At the PET-OMat-S (machine-learned potential) level, InGa4Sb2As3 (Imm2) (remark: without LO-TO splitting) shows a highest zone-center phonon of 239 cm⁻¹.

According to HSE06, Cu2Al3 (P-3m1) (+0.8% biaxial strain in the (10-10) plane) has a calculated band gap of 0.00 eV.